First-principles data

the gas-phase dissociative electron attachment e⁻ + SbH2Ph → SbH2 + Ph⁻ was studied in CCSD(T)//ωB97X-D3(BJ) (remark: not checked against measurements), where its reaction threshold energy from thermochemistry at 0 K equals 1.70 eV. the reaction Mo(PhEt)* + O* → Mo* + cyclo[C(CH2CH3)(O)CHCHCHCHCH]* on Mo(321) (PhEt: ethylbenzene) was studied in harmonic transition-state theory on RPBE//rev-vdW-DF2 (remark: the saddle is only one stage's, and another may be higher; the barrier may be too low, as DFT didn't follow the whole path; DFT didn't follow the whole path), where its log₁₀(k1/s⁻¹), forward step, per site with θ = 1 for each adsorbed reactant, T = 200 °C equals -13.2, its log₁₀(k1/s⁻¹), forward step, per site with θ = 1 for each adsorbed reactant, T = 300 °C equals -8.7, its log₁₀(k1/s⁻¹), forward step, per site with θ = 1 for each adsorbed reactant, T = 400 °C equals -5.5 and its log10 of the site-normalized backward rate constant in s⁻¹ at unit coverages, 300 °C equals 4.4. Within HSE06 on r2SCAN geometries, interstitial Ru in a-SiCN:H with 21 at.% H (mean over the most stable site of each cell) (remark: not checked against measurements; the glass is a bond-switching model; the guest binds to a flaw of the glass in some cells; an electronic state is unsure; charge or spin leaves the guest in some cells; inside a band) is found to have a (+4/+3) level relative to the valence band maximum of -0.91 eV. Within scalar-relativistic r2SCAN, the cobalt–cadmium neutral-atom pair in isolation (lowest-energy state found, separate α and β spatial orbitals) is found to have a net number of unpaired electrons at 2 Å of 3, a net number of unpaired electrons at 2.2 Å of 3 and a net number of unpaired electrons at 2.4 Å of 3. Within TASK on r2SCAN geometries, β-Ga2O3 (C2/m) containing Mo_Ga defects at 6.3×10²⁰ cm⁻³ (1.67% of all Ga sites) (charge-neutral periodic doping, site bonded to 6 oxygen atoms, cell fixed to the undoped r2SCAN lattice, no spin-orbit interaction) (remark: not checked against measurements; other states lie between the host-like edges) is found to have a calculated doping-induced band gap change between the host-like band edges of 0.063 eV. Pt2Sn3 (P63/mmc, No. 194) (after r2SCAN structural relaxation) was studied in LAK, where its product of bulk resistivity and electron mean free path for current along a, with constant mean free path equals 12.4 ×10⁻¹⁶ Ω m², its resistivity–mean free path product for transport along c, constant-λ approximation equals 29.7 ×10⁻¹⁶ Ω m² and its ρλ product (constant mean free path, from the direction-averaged conductivity) equals 15.4 ×10⁻¹⁶ Ω m². S on Mo's site in alpha-MoSi2 (I4/mmm) was studied in DFT-r2SCAN (remark: not checked against measurements), where its Ω_rel equals 7.3 Å³, its dE_f/dε for biaxial strain in the (001) plane, tension positive equals -122 meV/% and its slope of defect formation energy vs. axial tensile strain, uniaxial stress in the [100] direction equals -47 meV/%. Within DD-PBE0 on HSE06 geometries, a pair made of the C vacancy and a Ti substitutional on Si (VC–TiSi) in 4H-SiC (4H polytype, charge -1, spin 1/2, on the hexagonal site of C and the quasi-cubic site of Si, about Cs symmetry, nucleus: Ti with 3 C at 2.07 to 2.19 Å and 1 Si at 2.63 Å, part of the defect and with the most spin) (remark: transition-metal guests' couplings missed their lab check; the orbital term is left out, and may be large) is found to have an anisotropic HFCC b(⁴⁷Ti) in A∥ = A_iso + 2b of -8.43 MHz. The O vacancy (VO) in zircon-type HfSiO4 (charge -1, spin 1/2, about Cs symmetry, nucleus: Si with 3 O at 1.69 Å, 2.91 Å from the atom with the most spin) was studied in PBEsol on HSE06 geometries (remark: this charge is never the stable one), where its Voronoi spin population of the atom equals 0.102 electrons. Within transition-state theory on ωB97M-V//r2SCAN+rVV10, MoO2Cl2 adsorbed on a full inhibitor layer of butylamine (bound by BuNH2 + OH* → C4H10N* + H2O; 3.6 per nm²) on amorphous Al2O3 with 7.2 OH/nm² (1.11 nm² periodic slab, gas held at 10 Pa) (remark: not checked against measurements; one patch of a glass that a learned potential made; the slab has a lower form; with estimated vibrations) is found to have a log10 of the equilibrium fractional coverage by the intact molecule at 400 °C, ignoring reactions of -6.0. interstitial O near the interface of SiO2 on Si3N4 (2.9 Å into the amorphous Si3N4 from interface 1, bonded to 2 Si at charge +1, bonded to 2 Si at charge -2) was studied in TASK (remark: one site in one model; includes a wider rearrangement of the stack; the same calculation in HSE06 missed its lab check), where its Et − Ev (0/-2), a-Si3N4 equals 2.27 eV. Within r2SCAN+rVV10, polar orthorhombic (Pca21) ZrO2 with Ge on 6.25% of the cation sites and uncompensated vacancies on 1.56% of the O sites (stress-free, one quasi-random Zr30Ge2O63 cell, single domain, axis 1 the long one and 3 along the polarization as counted from fluorite) (remark: not checked against measurements) is found to have an elastic stiffness C11 of 330 GPa, an elastic stiffness C22 of 357 GPa, an elastic stiffness C33 of 349 GPa, an elastic stiffness C23 of 117 GPa, an elastic stiffness C13 of 95 GPa and an elastic stiffness C12 of 126 GPa.